First-principles data

r2SCAN shifted to the HSE06 gap run on TiMg3Li2O6 (C2/m) finished: absorption threshold for vertical transitions at α = 1 μm⁻¹ = 4.98 eV, calculated absorption onset relative to the band gap = 0.23 eV, absorption threshold for vertical transitions at α = 10 μm⁻¹ = 5.26 eV, direct absorption coefficient at 589 nm = 0.00 per μm, limiting efficiency of a 0.5-micrometre-thick solar cell based on the direct absorption spectrum = 0.0 %
hybrid DFT (HSE06) run on C14H9F3N3 (P-1) finished: calculated bandgap = 1.61 eV